First-principles data

bare TiN(100), inhibitor layer of 1,2-ethanedithiol (bound by ethanedithiol → C2H5S2* + ½ H2), 1.78 nm² cell, 0.6 molecules per nm² by r²SCAN+rVV10 -> fraction of the surface covered by the molecules' van der Waals spheres 0.16, diameter of the widest opening 12.1 Å, mean height of the molecules' top atoms above the surface 4.6 Å
aqueous-phase complexation of [TiF₄(H₂O)₂]⁻ with F⁻ yielding [TiF₅(H₂O)]²⁻ and H₂O by r²SCAN-D4/SMD//B3LYP-D4 with no outer waters (remark: the same calculation in ωB97M-V/SMD missed its lab check; the method's mean absolute error on like measurements is 8.8 log units) -> log10 of the binding constant at 25 °C 9.5
Cl-terminated Si(001)-(2×1) under −1.5% in-plane strain, reaction GeH4(g) + Cl* → H* + GeH3Cl(g) (exchange with a surface group; the two bonds swap partners) at a surface Si atom, 2.29 nm² surface cell by HSE06-D3(BJ)//r²SCAN+rVV10 (remark: not checked against measurements) -> activation barrier (from the adsorbed state) 1.65 eV, transition-state energy (relative to the separated reactants) 1.46 eV, reverse barrier (from the adsorbed products) 1.19 eV
glassy InGaZnO₄, one H2 molecule by r²SCAN on r²SCAN+rVV10 geometries (remark: not checked against measurements; a learned potential made the glass; for the intact gas, which may also react with the glass; in some cells the energy may include a settling of the glass, or a lower path may be missing, or the gas reacts beyond the saddle) -> barrier to diffusion (highest point of the easiest path through the glass, relative to the lowest site, median over 5 cells) 1.57 eV
gas-phase dissociative ionization e⁻ + BMeEt → BMe⁺ + C2H5 + 2 e⁻ by B2GP-PLYP-D3(BJ)//ωB97X-D3(BJ) (remark: not checked against measurements) -> thermochemical threshold energy at 0 K 11.69 eV
θ-Al2O3 [C2/m], Mg on Al's site next to interstitial H, in its lowest form at each charge by HSE06 hybrid DFT (remark: not checked against measurements) -> relaxation volume (charge +1, Fermi level at the valence band top) 8.0 Å³, relaxation volume (charge +1, Fermi level at the conduction band bottom) 15.3 Å³
amorphous InGaZnO_x (In/Ga/Zn molar ratio 2/1/1), In atom (bonded to 6 O at 2.10 to 2.49 Å), quenched structure 2, no defects by r2SCAN meta-GGA (remark: such values missed their lab check, which had only other elements; a learned potential made the glass) -> quadrupole coupling C_Q of ¹¹⁵In 233 MHz, field-gradient asymmetry η 0.64
elementary step *HI → *H + *I on the Al/Co-terminated (110) surface of CoAl by rev-vdW-DF2 (remark: the saddle is mainly another motion than the bond's breaking) -> I-H distance in the transition state (breaking bond) 1.69 Å, magnitude of the transition state's imaginary frequency (rigid slab) 67 cm-1, net Bader charge on the adsorbate in the transition state 0.05 e, zero-point correction to the forward barrier -0.02 eV
H atom transfer from adsorbed CH₂NH to the Al-terminated RuAl(100) surface, leaving CHNH* by harmonic transition-state theory on r²SCAN+rVV10//rev-vdW-DF2 (remark: the same calculation in rev-vdW-DF2 missed its lab check on barriers) -> log10 of the forward rate constant in s⁻¹ (200 °C) 7.1, log10 of the forward rate constant in s⁻¹ (300 °C) 8.2, log10 of the forward rate constant in s⁻¹ (400 °C) 9.0, log10 of the backward rate constant in s⁻¹ (300 °C, per site at unit coverages) 10.3, log10 of the reaction probability per collision from the gas (300 °C) 0.0
the reaction CHNH* → CH* + NH* on W(110) by rev-vdW-DF2 (remark: not checked against measurements) -> reaction energy (each species adsorbed separately) -1.36 eV
the reaction Ta(NH3)I4* → TaI4* + NH3* on N-terminated ε-TaN(10-11) by optB88-vdW//rev-vdW-DF2 (remark: this method puts whole depositions too far uphill) -> reaction energy (each species adsorbed separately) -0.54 eV
Y:ZrO₂ in the antipolar Pbca phase, 6.25 cation% Y, with compensating V_O on 1.56% of O sites, epitaxially strained to the (111) plane of the polar phase at +1% biaxial strain, in its own lowest-energy orientation, single Zr₃₀Y₂O₆₃ SQS by DFT (PBEsol) (remark: not checked against measurements) -> energy relative to the polar Pca21 film -5.0 meV per formula unit